Computed values

According to DFT-PBEsol, the (110) surface of NbP (I41md) (4.7 Å film) has a work function of 4.70 eV.

According to DFT-PBEsol, the (0001) surface of LiFe$_6$Ge$_4$ (R$\bar{3}$m) (19.2 Å film) has a work function of 4.88 eV.

According to WC, the (100) surface of HfCoNiSi$_2$ (I$\bar{4}$m2) (7.4 Å film) has a work function of 4.51 eV.

At the DFT (LDA) level, a sheet of ZrSeTe (P3m1) (2 layers) (remark: doubtful) shows a work function of 5.17 eV.

According to DFT-r2SCAN, the (010) surface of CoNiCu (Imm2) (8.8 Å film) has a work function of 4.59 eV.

At the rev-vdW-DF2 level, the (110) surface of Ag (Fm-3m) (5.7 Å film) shows a work function of 4.45 eV. Experimentally, it has a work function of 4.5 eV (single crystal, (110) face).

At the DFT-r2SCAN level, a (110) slab of GeSe$_2$ (about 7 Å thick, with S for the outermost Se) shows a work function of 4.99 eV.

According to DFT-r2SCAN, the (100) surface of AgCuIn$_4$ (I422) (13.5 Å film) has a work function of 4.10 eV.

According to DFT-PBEsol, the (100) surface of Co$_3$B (Pnma) (7.6 Å film) has a work function of 4.81 eV.

According to DFT-r2SCAN, the (001) surface of PdNiSi$_2$ (P2$_1$/m) (11.8 Å film) has a work function of 4.62 eV.

At the DFT-r2SCAN level, the (10$\bar{1}$0) surface of ThRh$_2$ (P6$_3$/mmc) (8.1 Å film) shows a work function of 3.33 eV.

According to DFT-PBEsol, the (001) surface of MoCrSi$_2$ (P2$_1$) (4.7 Å film) (remark: doubtful) has a work function of 4.20 eV.